DFT results

DFT (PBEsol) predicts that the (001) orthorhombic YNiIn₂ surface in Cmcm (3.6 Å thick layer) has a density of states within about 0.2 eV of the Fermi level of 1.192 states/eV per atom.
vdW-DF-C09 predicts that the (110) tetragonal Pd₄Au₄Bi surface in I4/mmm (12.3 Å thick layer) has a density of states within about 0.2 eV of the Fermi level of 0.379 states/eV per atom.
DFT-LDA gives a thin film exposing the (010) face of TiV₆Mo₅ (around 13 Å thick, {110} surface in the parent cubic setting) a density of states within about 0.2 eV of the Fermi level of 1.117 states/eV per atom.
r2SCAN+rVV10 predicts that the (101̄0) hexagonal La₃NiSn surface in P6₃/mmc (6.4 Å thick layer) (remark: doubtful) has a density of states within about 0.2 eV of the Fermi level of 0.989 states/eV per atom.
rVV10 gives a thin film exposing the (110) face of CeAl (around 9 Å in thickness) a density of states within about 0.2 eV of the Fermi level of 2.705 states/eV per atom, a spin polarisation near the Fermi level of 60.41 % and a largest spin moment on one atom of 1.015 μB.
r2SCAN meta-GGA predicts that orthorhombic Au₃In in Pmmn has a density of states within about 0.2 eV of the Fermi level of 0.292 states/eV per atom.
N12 gives orthorhombic CrIrCo₂ in Cmcm a density of states within about 0.2 eV of the Fermi level of 1.067 states/eV per atom, a spin polarisation near the Fermi level of 5.87 % and a largest spin moment on one atom of 0.383 μB.
DFT (PBEsol) predicts that the (010) surface of InGa3AsSb3 in Cm (11.0 Å film) has a density of states within about 0.2 eV of the Fermi level of 0.390 states/eV per atom.
r2SCAN+rVV10 gives the (110) tetragonal Nb₅CrMn₄ surface in P4/mmm (8.6 Å thick layer) a density of states within about 0.2 eV of the Fermi level of 0.587 states/eV per atom, a spin polarisation near the Fermi level of -36.29 % and a largest spin moment on one atom of 3.157 μB.
DFT (PBEsol) predicts that the (001) HT-TiPtGe surface in Pnma (11.2 Å thick layer) has a density of states within about 0.2 eV of the Fermi level of 0.693 states/eV per atom.
HSE06 hybrid DFT predicts that the (110) tetragonal Ca₃AgIn₂ surface in P4/mmm (10.5 Å thick layer) (remark: doubtful) has a density of states within about 0.2 eV of the Fermi level of 0.367 states/eV per atom.
DFT-LDA gives a sheet of TaSnSSe3 in Pm (2 layers) a density of states within about 0.2 eV of the Fermi level of 0.402 states/eV per atom.
DFT (PBEsol) gives the (110) tetragonal CrMnAl₂ surface in P4mm (10.2 Å thick layer) a density of states within about 0.2 eV of the Fermi level of 0.672 states/eV per atom.
DFT (PBEsol) predicts that the (101̄0) hexagonal Pd₆Sb₂P surface in P6̄2m (18.0 Å thick layer) has a density of states within about 0.2 eV of the Fermi level of 0.455 states/eV per atom.
DFT (PBEsol) gives cubic IrRhZnGa in F4̄3m a density of states within about 0.2 eV of the Fermi level of 0.248 states/eV per atom and a mean Fermi velocity of 9.009 10⁵ m/s.
DFT-LDA predicts that TiMo8 in C2/m has a density of states within about 0.2 eV of the Fermi level of 0.578 states/eV per atom.